Calculated properties

crystal, space group, system, method, remark, result
SnPb₃STeSe₂, #25, uniaxial [100] strain of +2%, PET-OMat-S (machine-learned potential), -, "energy relative to the unstrained cell 1.624 meV/atom; uniaxial stress, positive in tension 0.864 GPa"
Na₂Bi₂O₂SSe, #99, "+1.5% [001] uniaxial strain, lateral dimensions fixed", BLYP, -, "energy relative to the unstrained cell 0.966 meV/atom; uniaxial stress, positive in tension 1.180 GPa"
NaGaAs, #12, under biaxial strain of -3% in the (001) plane, r²SCAN, -, "energy relative to the unstrained cell 10.96 meV/atom; mean in-plane stress, positive in tension -2.647 GPa"
ordered AlP₀.₇₅As₀.₂₅, #38, under biaxial strain of -3% in the (010) plane, PBEsol, -, "energy relative to the unstrained cell 20.14 meV/atom; mean in-plane stress, positive in tension -5.103 GPa"
V₂B₃, #63, uniaxial [100] strain of +1%, PET-OMat-S (machine-learned potential), -, "energy relative to the unstrained cell 1.170 meV/atom; uniaxial stress, positive in tension 4.395 GPa"
ZrNbSe₄, #119, uniaxial [001] strain of -1.5%, r²SCAN, -, "energy relative to the unstrained cell 1.013 meV/atom; uniaxial stress, positive in tension -1.009 GPa"
Mg₂SnPbS₂Se₂, #8, uniaxial [001] strain of +1%, PBEsol, -, "energy relative to the unstrained cell 0.334 meV/atom; uniaxial stress, positive in tension 0.476 GPa"
ordered Cd₀.₂Zn₀.₈O, #160, under biaxial strain of +1% in the (0001) plane, MACE-MPA-0 (machine-learned potential), -, "energy relative to the unstrained cell 1.545 meV/atom; mean in-plane stress, positive in tension 1.847 GPa"
ordered Ga₀.₅Al₀.₅As₀.₅Sb₀.₅, #160, strained +4.5% in shear between [11-20] and [0001], PET-OMat-S (machine-learned potential), -, energy relative to the unstrained cell 4.865 meV/atom; shear stress 1.274 GPa
tetragonal lead(II) titanate, -, uniaxial [100] strain of -1%, r²SCAN, -, "energy relative to the unstrained cell 0.530 meV/atom; uniaxial stress, positive in tension -1.278 GPa"
GeSi7, Cm, -2.4% biaxial strain in the (001) plane, r²SCAN, -, "energy relative to the unstrained cell 15.17 meV/atom; mean in-plane stress, positive in tension -5.087 GPa"
perovskite potassium trifluoromagnesate, #221, strained +1.12% in shear between [001] and [110], PET-MAD-S 1.6 (machine-learned potential), -, energy relative to the unstrained cell 0.253 meV/atom; shear stress 0.572 GPa
Pt₃CuAl₂, #156, under biaxial strain of +3.6% in the (0001) plane, PET-MAD-S 1.6 (machine-learned potential), -, "energy relative to the unstrained cell 30.27 meV/atom; mean in-plane stress, positive in tension 8.187 GPa"
antiperovskite Ti₃InN, -, uniaxial [001] strain of +4.5%, SCAN, doubtful, energy relative to the unstrained cell -3.710 meV/atom
ordered Al₀.₅Sc₀.₅N, #12, under biaxial strain of +1.5% in the (100) plane, PBEsol, -, "energy relative to the unstrained cell 7.276 meV/atom; mean in-plane stress, positive in tension 7.685 GPa"
full-Heusler MnCo₂Al, -, "biaxially strained by +2.4% in the (111) plane, cell otherwise fixed", CHGNet 0.3.0 (machine-learned potential), -, "energy relative to the unstrained cell 16.39 meV/atom; mean in-plane stress, positive in tension 8.490 GPa"
CsRbLi2I4, Imm2, +1% biaxial strain in the (100) plane, rSCAN, -, "energy relative to the unstrained cell 0.562 meV/atom; mean in-plane stress, positive in tension 0.223 GPa"
Be₂Al₂Si₂P₅N, #1, uniaxial [100] strain of -1.2%, SevenNet-l3i5 (machine-learned potential), -, "energy relative to the unstrained cell 0.604 meV/atom; uniaxial stress, positive in tension -1.015 GPa"
Z phase (NbCrN), -, uniaxial [001] strain of -1%, MACE-MPA-0 (machine-learned potential), -, "energy relative to the unstrained cell 0.707 meV/atom; uniaxial stress, positive in tension -2.015 GPa"
ordered In₀.₅Ga₀.₅P, #156, "-2.25% [1-100] uniaxial strain, lateral dimensions fixed", PET-OMAD-S (machine-learned potential), -, "energy relative to the unstrained cell 4.312 meV/atom; uniaxial stress, positive in tension -2.736 GPa"
TiNiGe, #62, uniaxial [010] strain of +2%, PBEsol, -, "energy relative to the unstrained cell 3.070 meV/atom; uniaxial stress, positive in tension 3.660 GPa"
MnAg₂AuS₄, #121, under biaxial strain of +1% in the (001) plane, MACE-MPA-0 (machine-learned potential), doubtful: it relaxed to a cell whose proportions differ from the given one's by over 8%, "energy relative to the unstrained cell 0.518 meV/atom; mean in-plane stress, positive in tension 0.365 GPa"
Lu₂CrO₆, #121, strained +3% in shear between [110] and [001], PBEsol, -, energy relative to the unstrained cell 0.892 meV/atom; shear stress 0.747 GPa
Ba4SrTe5, R-3m, "+3.6% uniaxial strain along [0001], other dimensions held", MS-PBEl, -, "energy relative to the unstrained cell 7.425 meV/atom; uniaxial stress, positive in tension 1.565 GPa"